First-principles data

formula, symmetry, system, functional, remark, result
GaCoGe, "Pnma, No. 62", "substitutional As impurity at the Ge site (As_Ge), 12.5% As", PBEsol, -, density of states within about 0.4 eV of the Fermi level 0.584 states/eV per atom
Sn5Te7, "P-3m1, No. 164", "substitutional P impurity at the Te site (P_Te) (site 1 of 4), 1 in 21", HSE06, doubtful: it includes the strain energy of another functional's geometry, substitution energy 0.86 eV
Mo3Ta3C4(110) surface, "P4mm, No. 99", 4.4 Å film, r2SCAN+SOC, -, work function 3.59 eV
Zn3Si2GeP6, C2, -, r2SCAN, -, mean electron mass 0.22 electron masses
ScGe, "C2/c, No. 15", "substitutional Sn impurity at the Ge site (Sn_Ge), 1 in 14", PBEsol, -, density of states within about 0.4 eV of the Fermi level 0.516 states/eV per atom
Bi2RuNaO6(001) surface, "P2_1/c, No. 14", 16.0 Å film, r2SCAN, not the ground state, electron affinity 4.06 eV
CoPtNi5, R3m, -, EAM (force field), -, bulk modulus 179 GPa
La2SnGe2, P4/mbm, "neutral Sn vacancy, 30-atom cell, from the pure elements", HSE06, doubtful: it includes the strain energy of another functional's geometry, defect formation energy 1.02 eV
IrYGe(010) surface, "Pnma, No. 62", 8.5 Å film, PBEsol, -, density of states within about 0.2 eV of the Fermi level 0.544 states/eV per atom
BiY3O3, "P-1, No. 2", "substitutional P impurity at the O site (P_O) (site 3 of 3), 1 in 12", TM, -, calculated gap between filled and empty levels 0.000 eV
TlHgInCl6, P312, "neutral Cl vacancy, 27-atom cell, from the pure elements", PBEsol, -, defect formation energy 2.44 eV
PuOF, P4/nmm, "(100) surface, 5.9 Å film", HISS, doubtful, electron affinity 1.07 eV
AuV8(110) surface, "I4/mmm, No. 139", 12.5 Å film, HISS, -, density of states within about 0.2 eV of the Fermi level 0.710 states/eV per atom
Pt8V, "I4/mmm, No. 139", -, MACE-MPA-0 (machine-learned potential), -, volume 15.3 Å³ per atom
In5Al, Fmmm, "neutral Al-on-In antisite (10-fold site), 24-atom cell, In-rich", r2SCAN+rVV10, doubtful, defect formation energy -0.15 eV
AlTa4Ge(100) surface, "I422, No. 97", 12.5 Å film, r2SCAN, -, surface energy 2.83 J/m²
GaAl2As3, Pmn21, -, HSE06, -, energy of formation -0.57 eV per atom
AlPdMg2(0001) surface, "P6_3/mmc, No. 194", 17.2 Å film, EAM (force field), -, surface energy 0.45 J/m²
Ag3PtMg2O6, -, "film with its surfaces parallel to the (010) planes, about 14 Å thick ({11-20} on the underlying hexagonal axes), with Sr for the outermost Mg", HSE06, -, calculated band gap 0.00 eV
Cu4Zn3Al2, P-3m1, "(10-10) surface, 3.6 Å film", HSE06, -, calculated band gap 0.00 eV
LaHfRh2, P4/mmm, "neutral La-on-Hf antisite, 32-atom cell, from the pure elements", PET-OMat-S (machine-learned potential), -, defect formation energy 1.26 eV
AgOF(010) surface, "C2/m, No. 12", 9.6 Å film, PBEsol, -, ionization potential 5.66 eV
WAlO4, Cmmm, "Br substituting for W, 1 in 4", r2SCAN, -, lattice constant a 6.315 Å; lattice constant b 6.675 Å; lattice constant c 3.011 Å; mean distance from the doped site to its 6 nearest neighbours 2.327 Å; change in volume per atom 6.863 %
InTlF3(110) surface, "C2/m, No. 12", 12.5 Å film, HSEsol, -, electron affinity 3.06 eV